First-principles data

PBE0-D3(BJ)/SMD//B3LYP-D4 run on Si–O bond cleavage in SiH(GeH3)2-OH (a cluster model of SiGe) by H3PO4 in aqueous solution, 3 extra explicit H2O, [etchant] = 1 M, direct route, no adduct (remark: this method missed its lab check) finished: Gibbs free energy barrier at 25 °C (largest rise from the reactants or any preceding minimum) = 57.0 kJ/mol, log10(k_Eyring/s⁻¹) per bond at 25 °C with 1 mol/L etchant = 2.8
r2SCAN-D4/SMD//B3LYP-D4 run on In–As bond cleavage in In(OH)2(H2O)-AsH2 (a cluster model of InAs) by HF in aqueous solution, extra explicit H2O: 4, etchant: 1 mol/L, path: alternative to lowest found, mechanism: metal binds incoming group first (remark: this method missed its lab check; the metal has fewer neighbors than in many solids, so may react far more easily than its film; the metal may hold too few waters; ωB97M-V's barriers on metals are below measured ones) finished: Gibbs free energy barrier at 25 °C (largest rise from the reactants or any preceding minimum) = 86.9 kJ/mol
r2SCAN-D4/SMD//B3LYP-D4 run on the aqueous cleavage of the Al-As bond of Al(OH)2(H2O)-AsH2 (a cluster model of AlAs) by OH⁻, 3 further explicit waters, etchant at 1 mol/L, hydrolysis (remark: this method missed its lab check; the metal has fewer neighbors than in many solids, so may react far more easily than its film; the metal may hold too few waters; ωB97M-V's barriers on metals are below measured ones) finished: Gibbs free energy barrier at 25 °C (largest rise from the reactants or any preceding minimum) = 20.5 kJ/mol, log10(k_Eyring/s⁻¹) per bond at 25 °C with 1 mol/L etchant = 9.2
r2SCAN-D4/SMD//B3LYP-D4 run on breaking of the Si–N bond by an aqueous H2PO4⁻ ion in a Si(OSiH3)(NH2)2-NHSiH3 cluster representing silicon oxynitride, 1 M etchant, 3 more waters treated explicitly, associative channel (remark: this method missed its lab check; ωB97M-V's Si-N barriers are far below those from measured etch rates) finished: Gibbs free energy barrier at 25 °C (largest rise from the reactants or any preceding minimum) = 31.1 kJ/mol, log10(k_Eyring/s⁻¹) per bond at 25 °C with 1 mol/L etchant = 7.3
r2SCAN-D4/SMD//B3LYP-D4 run on the aqueous cleavage of the Si-C bond of SiF3-C2H5 (a cluster model of a low-k film, as made or after a plasma) by water, 3 further explicit waters, in pure water, associative path (remark: this method missed its lab check) finished: Gibbs free energy barrier at 25 °C (largest rise from the reactants or any preceding minimum) = 128.9 kJ/mol, log10 of the reaction rate per bond in 1/s from the Eyring equation for pure water at 25 °C = -9.8
ωB97M-V/SMD//B3LYP-D4 run on aqueous reaction of OH⁻ and N(CH3)4⁺ with Si(NH2)2(OH)-N(SiH3)2 (a model cluster for Si3N4) that breaks the Si–N bond, 1 M pre-complexed etchant, +3 explicit H2O, associative route, alternative to the lowest route found (remark: this method missed its lab check; ωB97M-V's Si-N barriers are far below those from measured etch rates) finished: Gibbs free energy barrier at 25 °C (largest rise from the reactants or any preceding minimum) = 65.8 kJ/mol
PBE0-D3(BJ)/SMD//B3LYP-D4 run on oxidation of the Ge-Ge bond of cluster-model germanium, GeH(GeH3)(OH)-GeH3, by H2O2 with added F⁻ in water, 3 additional explicit solvent waters, etchant standard state 1 mol/L, etchant pieces together from the start, non-lowest alternative, multistep oxidation (remark: this method missed its lab check; ωB97M-V's barriers for Ge and SiGe are far above those from measured etch rates) finished: Gibbs free energy barrier at 25 °C (largest rise from the reactants or any preceding minimum) = 134.0 kJ/mol
ωB97M-V/SMD//B3LYP-D4 run on the aqueous cleavage of the Si-O bond of Si(OH)2-O in the ring Si(OH)2O(SiH2O)3 (a cluster model of SiO2) by H2F3⁻, 3 further explicit waters, etchant at 1 mol/L, associative path (remark: this method missed its lab check) finished: Gibbs free energy barrier at 25 °C (largest rise from the reactants or any preceding minimum) = 38.6 kJ/mol, log10(k_Eyring/s⁻¹) per bond at 25 °C with 1 mol/L etchant = 6.0, log_10 of the per-bond second-order Eyring rate constant (M⁻¹ s⁻¹) at 25 °C in the dilute limit = 6.0
r2SCAN-D4/SMD//B3LYP-D4 run on Si-Si bond cleavage in Si(SiH3)2(OH)-SiH3 (a cluster model of silicon) by NH3 in aqueous solution, with 3 extra explicit water molecules and 1 M etchant, via a direct route with no adduct, other than the lowest route identified (remark: this method missed its lab check) finished: Gibbs free energy barrier at 25 °C (largest rise from the reactants or any preceding minimum) = 123.0 kJ/mol
ωB97M-V/SMD//B3LYP-D4 run on the aqueous oxidation of the Ge-Si bond of GeH(OH)2-SiH3 (a cluster model of SiGe) by HO2⁻, 3 further explicit waters, etchant at 1 mol/L, multistep oxidation (remark: this method missed its lab check; ωB97M-V's barriers for Ge and SiGe are far above those from measured etch rates) finished: overall free-energy barrier ΔG‡ (25 °C, largest climb from the reactants or any earlier minimum, even an off-pathway one) = 45.5 kJ/mol, log10(k_Eyring/s⁻¹) per bond at 25 °C with 1 mol/L etchant = 4.8
PBE0-D3(BJ)/SMD//B3LYP-D4 run on aqueous cleavage of the Si-O bond of Si(OH)3-OSO2OH (a cluster model of SiO2 in sulfuric acid) by water (helped by NH3), associative alternative to the lowest reaction path identified, at 1 M etchant with 3 more explicit waters (remark: this method missed its lab check) finished: Gibbs free energy barrier at 25 °C (largest rise from the reactants or any preceding minimum) = 39.7 kJ/mol
r2SCAN-D4/SMD//B3LYP-D4 run on Si-Si bond rupture of SiH2-Si under attack by water (with help from NH3) in aqueous solution, on an edge of a ten-atom cage of silicon with H caps, as on a (100) face (cluster model), 3 extra explicit H2O, [etchant] = 1 M, direct route, no adduct (remark: this method missed its lab check) finished: Gibbs free energy barrier at 25 °C (largest rise from the reactants or any preceding minimum) = 68.1 kJ/mol, log10(k_Eyring/s⁻¹) per bond at 25 °C with 1 mol/L etchant = 0.9
ωB97M-V/SMD//B3LYP-D4 run on aqueous oxidation of the Ge-Ge bond of GeH3-GeH3 (a cluster model of germanium) by H2SO5, 3 more explicit waters, c(etchant) = 1 mol/L, etchant preassembled, oxidation in one step (remark: this method missed its lab check; B3LYP-D4 and ωB97M-V disagree, so the saddle may be misplaced; probably too high, as this functional overestimates saddles with a long O-O bond; ωB97M-V's barriers for Ge and SiGe are far above those from measured etch rates) finished: Gibbs free energy barrier at 25 °C (largest rise from the reactants or any preceding minimum) = 153.4 kJ/mol, per-bond log10 TST rate (rate in s⁻¹) for 1 M preassociated etchant at T = 25 °C = -14.1
r2SCAN-D4/SMD//B3LYP-D4 run on Si–Si scission by aqueous NH4⁺/HF2⁻ in SiH(SiH3)(OH)-SiH3 (Si cluster model), 1 M pre-complexed etchant, +3 explicit H2O, associative route, alternative to the lowest route found (remark: this method missed its lab check) finished: Gibbs free energy barrier at 25 °C (largest rise from the reactants or any preceding minimum) = 81.2 kJ/mol
r2SCAN-D4/SMD//B3LYP-D4 run on oxidation by aqueous H2O2 plus HF of the Si-Si back bond of SiH-Si at a corner of an H-capped Si10 cluster ((111) model), 3 more explicit waters, c(etchant) = 1 mol/L, etchant preassembled, oxidation in one step (remark: this method missed its lab check) finished: Gibbs free energy barrier at 25 °C (largest rise from the reactants or any preceding minimum) = 84.3 kJ/mol, per-bond log10 TST rate (rate in s⁻¹) for 1 M preassociated etchant at T = 25 °C = -2.0
LC-ωPBE-D3(BJ)/SMD//B3LYP-D4 run on peracetic-acid-mediated oxidation of the Si-Si bond of Si(OH)3-Si(SiH3)2GeH3 (cluster model for SiGe) in water, with 3 extra water molecules treated explicitly, 1 mol L⁻¹ etchant, oxidation via a multistep mechanism (remark: this method missed its lab check) finished: Gibbs free energy barrier at 25 °C (largest rise from the reactants or any preceding minimum) = 83.5 kJ/mol, log10(k_Eyring/s⁻¹) per bond at 25 °C with 1 mol/L etchant = -1.8